Q: What does r²SCAN give for VCrB₄ (P6/mmm)?
A: The average QTAIM atomic volume of V is 8.0 Å^3, the average QTAIM atomic volume of Cr is 8.3 Å^3 and the average QTAIM atomic volume of B is 7.7 Å^3.

Task: estimate the r²SCAN+rVV10 result for Y3TiBi5 (P63/mcm).
Answer: average QTAIM atomic volume of Y 17.4 Å^3, average QTAIM atomic volume of Ti 12.9 Å^3 and average QTAIM atomic volume of Bi 35.6 Å^3

Task: estimate the r²SCAN result for Mg2Rh3Ga (P-3m1).
Answer: average QTAIM atomic volume of Mg 4.9 Å^3, average QTAIM atomic volume of Rh 20.9 Å^3 and average QTAIM atomic volume of Ga 12.3 Å^3

Q: What does r²SCAN give for La2AgAuGe2 (P3m1)?
A: The average QTAIM atomic volume of La is 22.5 Å^3, the average QTAIM atomic volume of Ag is 23.1 Å^3, the average QTAIM atomic volume of Au is 26.5 Å^3 and the average QTAIM atomic volume of Ge is 24.7 Å^3.

Q: What does r²SCAN+rVV10 give for InSn3I8 (R-3m)?
A: The average QTAIM atomic volume of In is 23.0 Å^3, the average QTAIM atomic volume of Sn is 25.0 Å^3 and the average QTAIM atomic volume of I is 47.7 Å^3.

Q: What does r²SCAN+rVV10 give for C₅H₈N₂O (P1̄)?
A: The average QTAIM atomic volume of C is 8.0 Å^3, the average QTAIM atomic volume of H is 5.2 Å^3, the average QTAIM atomic volume of O is 16.2 Å^3 and the average QTAIM atomic volume of N is 19.4 Å^3.

Q: What does r²SCAN give for hexagonal Dy₂O₃?
A: The average QTAIM atomic volume of Dy is 13.5 Å^3 and the average QTAIM atomic volume of O is 13.4 Å^3.

Q: What does r²SCAN give for KPtGe2 (Cmcm)?
A: The average QTAIM atomic volume of K is 21.0 Å^3, the average QTAIM atomic volume of Pt is 25.1 Å^3 and the average QTAIM atomic volume of Ge is 23.6 Å^3.

Task: estimate the r²SCAN+rVV10 result for C₁₁H₈N₂OPbS (P1̄).
Answer: average QTAIM atomic volume of N 17.0 Å^3, average QTAIM atomic volume of H 6.5 Å^3, average QTAIM atomic volume of Pb 25.9 Å^3, average QTAIM atomic volume of C 9.9 Å^3, average QTAIM atomic volume of O 14.7 Å^3 and average QTAIM atomic volume of S 31.5 Å^3

Task: estimate the r²SCAN result for Cu₁₃SnVAs₂S₁₆ (Cc).
Answer: average QTAIM atomic volume of Cu 13.4 Å^3, average QTAIM atomic volume of Sn 17.8 Å^3, average QTAIM atomic volume of V 9.3 Å^3, average QTAIM atomic volume of As 15.9 Å^3 and average QTAIM atomic volume of S 22.6 Å^3

Task: estimate the r²SCAN result for Sc₆Co₂Cu (Immm).
Answer: average QTAIM atomic volume of Sc 14.6 Å^3, average QTAIM atomic volume of Co 26.2 Å^3 and average QTAIM atomic volume of Cu 31.6 Å^3

Q: What does r²SCAN give for ScNi₄P₂ (P4₂/mnm)?
A: The average QTAIM atomic volume of Sc is 10.1 Å^3, the average QTAIM atomic volume of Ni is 11.0 Å^3 and the average QTAIM atomic volume of P is 15.1 Å^3.

Q: What does r²SCAN give for Pr₂Ni₁₂P₇ (P6̄)?
A: The average QTAIM atomic volume of Pr is 17.3 Å^3, the average QTAIM atomic volume of Ni is 10.7 Å^3 and the average QTAIM atomic volume of P is 14.7 Å^3.

Q: What does r²SCAN+rVV10 give for KPb₂Cl₆ (P4₂/mnm)?
A: The average QTAIM atomic volume of K is 21.1 Å^3, the average QTAIM atomic volume of Pb is 22.1 Å^3 and the average QTAIM atomic volume of Cl is 35.7 Å^3.

Q: What does r²SCAN give for IrPd₂Sn₄ (R3̄m)?
A: The average QTAIM atomic volume of Ir is 22.6 Å^3, the average QTAIM atomic volume of Pd is 20.2 Å^3 and the average QTAIM atomic volume of Sn is 20.9 Å^3.

Q: What does r²SCAN give for TiNi3 (P63/mmc)?
A: The average QTAIM atomic volume of Ti is 8.9 Å^3 and the average QTAIM atomic volume of Ni is 12.2 Å^3.